DFT results

clean Cu(111) surface, reaction [C2H3O2]* + HfI4 → I* + [C2H3O2]HfI3* at a full inhibitor layer of acetic acid (bound by AcOH → C2H3O2* + ½ H2; 6.7 per nm²), less one molecule per cell,, 1.48 nm² supercell, gas pressure 10 Pa; transition-state theory on rev-vdW-DF2//r2SCAN+rVV10 (remark: not checked against measurements; from a constrained structure, not a true saddle; the top may be a constrained point on the way into the layer; with estimated vibrations); log10 of the net rate per site in s⁻¹ at 150 °C, ignoring competing reactions: -4.4; log10 of the net rate per site in s⁻¹ at 250 °C, ignoring competing reactions: -3.5; log10 of the net rate per site in s⁻¹ at 350 °C, ignoring competing reactions: -2.9
HfOF<sub>2</sub> (amorphous), reaction HfBr2* + F* + SiBr4(g) → HfBr3* + SiFBr3(g) at a top Hf atom (originally bonded to 6 F), 1.39 nm² surface cell; r2SCAN+rVV10 (remark: not checked against measurements; a state may be metastable; one site of one small amorphous model); reaction energy ΔE for taking up the ligand: -0.16 eV
H/Si(111) at a coverage of one H on every top-layer Si atom, etch step (*Si)GeF3 + HF(g) → *SiH + GeF4(g) (HF breaking the last Ge-Si back bond), 1.15 nm² surface cell; HSE06-D3(BJ)//r2SCAN+rVV10 with a ωB97M-V cluster correction (remark: r2SCAN+rVV10 missed its lab check on barriers; a lower path may exist); E(TS) − E(adsorbed reactants): 2.34 eV; energy of the transition state with respect to the infinitely separated reactants: 2.04 eV; reverse activation energy relative to the adsorbed products: 1.85 eV
copper dialuminide (CuAl<sub>2</sub>) (I4/mcm), F at a vacancy trap on the Cu sublattice, relative to the defect-free crystal, F adjacent to 2 Al, HF as F source and H<sub>2</sub> as by-product, pure Cu as reservoir for the removed Cu; RPBE on rescaled r2SCAN geometries (remark: not checked against measurements; a site further from the vacancy may bind it more); solution energy without ZPE correction: 1.12 eV; dissolution energy with r2SCAN zero-point correction: 1.07 eV
the gas-phase dissociative ionization e⁻ + GaMe(nBu) → Ga(nBu) + CH3⁺ + 2 e⁻; B2GP-PLYP-D3(BJ)//ωB97X-D3(BJ) (remark: not checked against measurements); reaction threshold energy from thermochemistry at 0 K: 11.20 eV
zinc-blende InP (F-43m), interstitial Al; hybrid DFT (HSE06); distance between Al and its nearest neighbor P in the +3 charge state: 2.43 Å; distance between Al and its nearest neighbor P in the +2 charge state: 2.44 Å; distance between Al and its nearest neighbor P in the +1 charge state: 2.44 Å
O_i near the a-SiO<sub>2</sub>/a-InGaZnO<sub>4</sub> interface, 3.2 Å into the amorphous InGaZnO4 from interface 2, bonded to 2 In + 1 O at charge +1, bonded to 3 In + 1 Zn at charge -2; DFT (r2SCAN) (remark: one site in one model; includes a wider rearrangement of the stack; the same calculation in HSE06 missed its lab check); effective correlation energy U (negative for negative-U behavior), charge state 0: 1.35 eV; effective correlation energy U (negative for negative-U behavior), charge state -1: -1.14 eV
bare (-111) surface of the monoclinic polymorph of ZrO<sub>2</sub>, ordered monolayer of the sulfonic acid C18H38O3S (R-SO3H → RSO3* + H*, R = octadecyl, H* on a surface anion), surface density 2.25 molecules per nm², 1 in each cell; BEEF-vdW on rev-vdW-DF2 geometries (remark: this kind of calculation missed its lab check; such changes were mostly too negative); Φ<sub>coated</sub> − Φ<sub>uncoated</sub> (step in E<sub>vac</sub> at zero band bending): -0.97 eV